First-principles data

Q: What does GGA-PBEsol give for cubic SiC2N4 (Pn-3m, cubic) (remark: doubtful: two programs disagree under PBEsol)?
A: The formation energy per atom is -0.19 eV atom⁻¹.

Q: What does GGA-PBEsol give for monoclinic ScPdAu4 (C2/m, monoclinic)?
A: The formation energy per atom is -0.50 eV atom⁻¹.